Boltzmann equation in r2SCAN+U gives KTl3Cu4O4 [C2] (temperature: 300) a mean phonon Γ/ω at 300 K (r2SCAN+U BTE) of 8.05 %. HSE06 gives manganese mononitride [P63mc] a calculated band gap of 0.00 eV. r2SCAN predicts that Zr2MnCo4SnSb2 [P3m1] (remark: the magnetic order is undecided) has a magnetic moment of 0.50 Bohr magnetons per atom. HSE06 gives HgBe4TeSe3 [P3m1] a calculated band gap of 0.52 eV. r2SCAN gives a silver hexathiohypodiphosphate(011) slab [P21/c] a surface formation energy of 0.26 J m-2. r2SCAN predicts that K2HgZn2SiTe6 [C2/c] (temperature: 300) has a c-axis lattice thermal conductivity at 300 K from the Boltzmann transport equation with r2SCAN of 0.20 W m-1 K-1. phonons at Γ and the response to a field (r2SCAN) gives Se2S [P21/c] (temperature: 900, bands: hse06, carriers: electrons, doping: 19) a zero-frequency dielectric constant ε(0) given to AMSET of 6.0 and an effective polar optical phonon energy of 7 meV. Boltzmann equation in PET-OMat, on a structure that the potential relaxed and DFT didn't predicts that La2NiO4 [P42/ncm] (temperature: 300) has a direction-averaged lattice thermal conductivity at 300 K from the phonon BTE with a machine-learning interatomic potential of 2.06 W m-1 K-1, a κ_L along the highest-κ_L direction (BTE, MLIP, 300 K) of 2.10 W m-1 K-1, a lattice thermal conductivity along the least conductive direction at 300 K (BTE, machine-learned potential) of 2.04 W m-1 K-1, an anisotropy factor κ_lat(max)/κ_lat(min) at T = 300 K from the BTE with MLIP force constants of 1.03, a direction-averaged LTC in the isotopically pure limit at 300 K (MLP-based phonon BTE) of 2.06 W m-1 K-1 and an avg. phonon linewidth/frequency (300 K, BTE, ML potential) of 6.46 %. r2SCAN predicts that Zn2PN3 [Cmc21] has a V/N of 10.4 Å^3/atom. r2SCAN predicts that Zn2TeS [Cm] has a magnetic moment of 0.00 Bohr magnetons per atom. PBEsol gives Dy3Mg13 [Pm-3m] a density of 3.54 g/cm3 and an electronic density of states at the Fermi level N(E_F) of 0.52 per eV per atom. r2SCAN predicts that LiAlSiS4 [I222] has a TDDFT absorption depth at 30.4 nm of 449.3 nm, a TDDFT absorption depth at 58.4 nm of 24.8 nm, a R(30.4 nm) from TDDFT of 0.16 %, a R(58.4 nm) from TDDFT of 6.9 % and an absorption length ratio L_abs(30.4 nm)/L_abs(58.4 nm) of 18.1. r2SCAN gives an Er3Fe2C3(102) slab [Pnma] a surface formation energy of 1.41 J m-2. r2SCAN predicts that Li6BeO4 [P63mc] has a magnetic moment of 0.00 Bohr magnetons per atom. r2SCAN predicts that LaFeC2 [Amm2] has a formation enthalpy of -0.21 eV atom⁻¹. Meep, on r2SCAN+U with the gap of HSE06 gives monoclinic wolframite-type copper tungstate a wire-grid polarizer extinction ratio at 365 nm of 1.5 dB and a wire-grid transmission for the passed polarisation at 365 nm of 94 %.